Crystal & Case & Functional & Remark & Reverse barrier referenced to the products adsorbed separately [eV] \\
\hline
the reaction HF* → F* + H* on Mo(110) precovered with 11.6 C per nm² & 1.12 nm² cell & optB88-vdW//rev-vdW-DF2 & the same calculation in rev-vdW-DF2 missed its lab check on clean surfaces' barriers; the surface itself rearranges; the layer rearranges into a lower form than its reference; the layer has a lower arrangement that the search missed; counts from the reactant's rearranged layer; the search may have missed a lower arrangement of the layer; may include a further rebuilding of the surface & 2.23 \\
SiH$_4$* → SiH$_3$* + H* on acac-precovered Ru(0001) (1.9 acac/nm²) & 1.59 nm² cell, acac: acetylacetonate & r²SCAN+rVV10//rev-vdW-DF2 & the same calculation in rev-vdW-DF2 missed its lab check on clean surfaces' barriers; a bond is so stretched that an adsorbate may be little more than its pieces & 0.41 \\